DFT results

[HSE] Sr₂IrPtCN [F222] (remark: doubtful: the cell and its end members may not have kept one structure): ΔH_mix relative to Sr₂IrPtN₂ (Pmmm) and Sr₂IrPtC₂ (Pmmm) = -60.34 meV atom⁻¹